Computed values

According to GGA-PBEsol, CsRb$_{2}$Au$_{3}$Sb$_{2}$ (R-3m) (remark: doubtful) has a mean electronic dielectric constant ε$_{∞}$ of 9.256 and a directionally averaged long-wavelength refractive index of 3.042.
At the r²SCAN level, ZnAl$_{2}$Se$_{3}$S (Cm) shows a mean electronic dielectric constant ε$_{∞}$ of 5.461 and a directionally averaged long-wavelength refractive index of 2.337.
At the GGA-PBEsol level, CdZn$_{3}$Se$_{3}$Te (Pmm2) (remark: doubtful) shows a mean electronic dielectric constant ε$_{∞}$ of 8.157 and a directionally averaged long-wavelength refractive index of 2.856.
According to GGA-PBEsol, ordered In$_{0.2}$Ga$_{0.2}$Al$_{0.6}$As (Imm2, orthorhombic) (remark: doubtful) has a mean electronic dielectric constant ε$_{∞}$ of 11.54 and a directionally averaged long-wavelength refractive index of 3.397.
At the GGA-PBEsol level, AgGeP (R3m) (remark: doubtful) shows a mean electronic dielectric constant ε$_{∞}$ of 13.55 and a directionally averaged long-wavelength refractive index of 3.682.
At the GGA-PBEsol level, Sr$_{2}$PbS$_{4}$ (P2$_{1}$/m) (constrained to the Sr$_{2}$GeS$_{4}$ lattice) (remark: doubtful) shows a mean electronic dielectric constant ε$_{∞}$ of 7.306 and a directionally averaged long-wavelength refractive index of 2.703.
According to GGA-PBEsol, FrSrF3 (Pm-3m) has a mean electronic dielectric constant ε$_{∞}$ of 2.421, a directionally averaged long-wavelength refractive index of 1.556 and a birefringence Δn (n$_{e}$ − n$_{o}$) of 0.000.
According to GGA-PBEsol, Mg$_{6}$SSe$_{5}$ (C2/m) has a mean electronic dielectric constant ε$_{∞}$ of 6.489 and a directionally averaged long-wavelength refractive index of 2.547.